Calculated properties

| Compound | Symmetry | Method | Remark | Energy of mixing from La2Mg5Si3 and Ba2Mg5Si3 in the P4mm structure [meV/atom] |
|---|---|---|---|---|
| Mg5LaBaSi3 | Imm2 | SCAN+rVV10 | doubtful: it includes the strain energy of another functional's geometry | 20.97 |